Computed values

amorphous InZnO_x (In/Zn = 1/2), Zn atom (bonded to 5 O; 3.71 Å from the defect) at interstitial H (charge -1; as a hydroxyl; nearest metals Zn at 2.3 Å, In at 2.4 Å, Zn at 2.5 Å, Zn at 2.6 Å and In at 3.1 Å) | DFT (r2SCAN) (remark: not checked against measurements; a learned potential made the glass; it may ionize in a larger cell; metals trap two of the electrons, and in HSE06 such forms are almost never as stable as charge +1; includes a lasting rearrangement of the glass; without the cell's charged background, about 0.2 eV higher per unit of positive charge; with the core hole its sign may differ) | initial-state ΔBE(Zn 1s) vs. the Zn mean in the defect-free film -0.16 eV | Zn 1s binding energy shift in the initial-state approximation, relative to the same atom without the defect 0.01 eV
amorphous Ga-Zn oxide (Ga:Zn = 2:1), Zn atom (bonded to 4 O; 3.47 Å from the defect) at an O vacancy holding one H (charge +1; as H on metal; the missing O was bonded to 2 Ga and 1 Zn; nearest metals Ga at 1.9 Å, Zn at 2.0 Å, Ga at 2.5 Å, Ga at 2.5 Å and Zn at 3.5 Å) | DFT (r2SCAN) (remark: not checked against measurements; a learned potential made the glass; includes a lasting rearrangement of the glass; without the cell's charged background, about 0.2 eV higher per unit of positive charge; with the core hole its sign may differ) | initial-state ΔBE(Zn 1s) vs. the Zn mean in the defect-free film -0.04 eV | Zn 1s binding energy shift in the initial-state approximation, relative to the same atom without the defect 0.12 eV
amorphous GaZnO_x (Ga/Zn = 1/2), Zn atom (bonded to 4 O; 3.54 Å from the defect) at interstitial H (charge -1; as a hydroxyl; nearest metals Zn at 2.3 Å, Zn at 2.4 Å, Zn at 2.6 Å, Zn at 2.7 Å and Ga at 3.0 Å) | DFT (r2SCAN) (remark: not checked against measurements; a learned potential made the glass; metals trap two of the electrons, and in HSE06 such forms are almost never as stable as charge +1; includes a lasting rearrangement of the glass; without the cell's charged background, about 0.2 eV higher per unit of positive charge; with the core hole its sign may differ) | initial-state ΔBE(Zn 1s) vs. the Zn mean in the defect-free film -0.18 eV | Zn 1s binding energy shift in the initial-state approximation, relative to the same atom without the defect -0.05 eV
amorphous InZnO_x (In/Zn = 1/5), Zn atom (bonded to 4 O; 3.25 Å from the defect) at an O vacancy holding one H (charge -1; as H on metal; the missing O was bonded to 1 In and 3 Zn; nearest metals Zn at 1.8 Å, Zn at 2.0 Å, Zn at 2.2 Å, In at 2.7 Å and Zn at 3.0 Å) | DFT (r2SCAN) (remark: not checked against measurements; a learned potential made the glass; it may ionize in a larger cell; metals trap two of the electrons, and in HSE06 such forms are almost never as stable as charge +1; includes a lasting rearrangement of the glass; without the cell's charged background, about 0.2 eV higher per unit of positive charge; with the core hole its sign may differ) | initial-state ΔBE(Zn 1s) vs. the Zn mean in the defect-free film 0.08 eV | Zn 1s binding energy shift in the initial-state approximation, relative to the same atom without the defect -0.06 eV
amorphous In-Ga-Zn-O (In:Ga:Zn = 1:3:6), Zn atom (bonded to 4 O; 3.57 Å from the defect) at an O vacancy with one H 2.5 Å away (charge -1; as H on metal; the missing O was bonded to 1 Ga and 2 Zn; the metals nearest to the vacant site are Zn at 1.3 Å, Ga at 1.7 Å, Ga at 2.8 Å, Zn at 2.9 Å and Zn at 3.4 Å) | DFT (r2SCAN) (remark: not checked against measurements; a learned potential made the glass; metals trap two of the electrons, and in HSE06 such forms are almost never as stable as charge +1; without the cell's charged background, about 0.2 eV higher per unit of positive charge; with the core hole its sign may differ) | initial-state ΔBE(Zn 1s) vs. the Zn mean in the defect-free film 0.40 eV | Zn 1s binding energy shift in the initial-state approximation, relative to the same atom without the defect 0.05 eV
amorphous Ga-Zn oxide (Ga:Zn = 1:1), Zn atom (bonded to 4 O; 2.61 Å from the defect) at an O vacancy holding two H (charge +2; as one H on metal and a hydroxyl; the missing O was bonded to 2 Ga and 1 Zn; nearest metals Ga at 1.8 Å, Zn at 2.2 Å, Ga at 2.9 Å, Zn at 3.1 Å and Ga at 3.2 Å) | DFT (r2SCAN) (remark: not checked against measurements; a learned potential made the glass; without the cell's charged background, about 0.2 eV higher per unit of positive charge; with the core hole its sign may differ) | initial-state ΔBE(Zn 1s) vs. the Zn mean in the defect-free film -0.18 eV | Zn 1s binding energy shift in the initial-state approximation, relative to the same atom without the defect 0.16 eV
amorphous In-Ga-Zn-O (In:Ga:Zn = 2:1:3), Zn atom (bonded to 5 O; 3.26 Å from the defect) at an O vacancy holding one H (charge -1; as H on metal; the missing O was bonded to 2 In and 1 Ga; nearest metals Ga at 2.0 Å, In at 2.4 Å, In at 2.4 Å, Zn at 3.1 Å and Ga at 3.1 Å) | DFT (r2SCAN) (remark: not checked against measurements; a learned potential made the glass; it may ionize in a larger cell; metals trap two of the electrons, and in HSE06 such forms are almost never as stable as charge +1; includes a lasting rearrangement of the glass; without the cell's charged background, about 0.2 eV higher per unit of positive charge; with the core hole its sign may differ) | initial-state ΔBE(Zn 1s) vs. the Zn mean in the defect-free film -0.44 eV | Zn 1s binding energy shift in the initial-state approximation, relative to the same atom without the defect 0.13 eV
amorphous GaZnO_x (Ga/Zn = 1/5), Zn atom (bonded to 4 O; 3.90 Å from the defect) at interstitial H (charge -1; as H on metal; nearest metals Zn at 1.7 Å, Zn at 1.7 Å, Ga at 2.9 Å, Zn at 3.2 Å and Zn at 3.2 Å) | DFT (r2SCAN) (remark: not checked against measurements; a learned potential made the glass; usually not the lowest form at this charge; without the cell's charged background, about 0.2 eV higher per unit of positive charge; with the core hole its sign may differ) | initial-state ΔBE(Zn 1s) vs. the Zn mean in the defect-free film 0.11 eV | Zn 1s binding energy shift in the initial-state approximation, relative to the same atom without the defect -0.14 eV